Q: What does DD-PBE0 on HSE06 geometries give for Ca on Ga's site next to Zn on Ga's site in beta-Ga2O3 in C2/m (charge -1, spin 1/2, on the Ga site with 4 O at a mean 1.84 Å and the Ga site with 6 O at a mean 2.00 Å, about C1 symmetry, nucleus: Zn with 4 O at 1.88 to 1.97 Å, part of the defect, 1.97 Å from the atom with the most spin) (remark: the isotropic part lacks core polarization)?
A: The isotropic ⁶⁷Zn hyperfine coupling a is -13.6 MHz and the axial ⁶⁷Zn hyperfine coupling b (A∥ = a + 2b) is -1.63 MHz.

Task: estimate the HSE06 hybrid DFT result for a S_O-V_Zn pair in wurtzite ZnO (charge -1, spin 1/2, about Cs symmetry, nucleus: Zn with 3 O at 1.95 to 1.96 Å and 1 S at 2.30 Å, 2.3 Å from the atom with the most spin, mean of 2 alike) (remark: this charge is never the stable one; the isotropic part lacks core polarization).
Answer: isotropic ⁶⁷Zn hyperfine coupling a -7.44 MHz and axial ⁶⁷Zn hyperfine coupling b (A∥ = a + 2b) 2.23 MHz

Q: What does HSE06 hybrid DFT give for Zn on Sn's site next to Zn on Sn's site in rutile SnO2 in P42/mnm (charge -3, spin 1/2, about Cs symmetry, nucleus: Zn with 6 O at 2.05 to 2.21 Å, part of the defect, 2.21 Å from the atom with the most spin) (remark: the isotropic part lacks core polarization)?
A: The isotropic ⁶⁷Zn hyperfine coupling a is -7.74 MHz and the axial ⁶⁷Zn hyperfine coupling b (A∥ = a + 2b) is -0.32 MHz.